According to GGA-PBEsol, the (10-10) surface of Pb3CdS2Se2 in R-3m (6.0 Å thick layer) has a CBM depth below vacuum of 4.55 eV.
According to r²SCAN+D3(BJ), Br substituting for Cl in YOCl in R-3m (1 in 8) has an a-axis length of 3.788 Å, a unit-cell edge length c of 28.26 Å, a mean dopant–neighbour distance over the 3 closest atoms of 2.919 Å and a lattice volume change on a per-atom basis of 1.416 %.
According to r2SCAN meta-GGA, Cd_Mg in Sr2MgAg in Fm-3m (substitution level 1/8) has a DOS within ~0.4 eV of EF of 0.783 states/eV per atom.
At the BEEF-vdW level, As_Te (next to 4 Cd) in Cd3HgSeTe3 in P3m1 (substitution level 1/12) shows a substitutional energy of 1.39 eV.
According to PET-MAD-S 1.6 (machine-learned potential), the (100) surface of Zr5Cu2Al in I4/mmm (6.4 Å thick layer) has a surface energy per unit area of 1.78 J m-2.
At the SevenNet-l3i5 (machine-learned potential) level, Sc3ZnAl2 in P4/mmm (remark: doubtful: it relaxed to a cell whose proportions differ from the given one's by over 8%) shows a volume of 19.0 Å3/atom.
At the r2SCAN meta-GGA level, the (101) surface of Tl2SeBr6 in I4/m (5.9 Å thick layer) shows a calculated band gap of 2.21 eV.
At the MS-B86bl level, Nb_Hf in HfPd2Cu in Pmmn (substitution level 1/8) shows a DOS within ~0.4 eV of EF of 0.410 states/eV per atom.
According to GGA-PBEsol, MnCoNi2 in I4/mmm has a lowest optical-branch frequency at the BZ center (negative for an imaginary mode) of 192.4 cm⁻¹.
At the GGA-PBEsol level, Ga_Zn (4-fold site) in Sr2Zn3InAl4 in C222 (substitution level 1/9) (remark: doubtful) shows a substitutional energy of -0.21 eV.
At the MACE-MPA-0 (machine-learned potential) level, CoCu2Pd6 in Immm shows a volume of 14.4 Å3/atom.
According to vdW-DF2, Sb_Te in Cd5S3Te2 in Cm (substitution level 1/6) (remark: doubtful: it includes the strain energy of another functional's geometry) has a substitutional energy of 1.37 eV.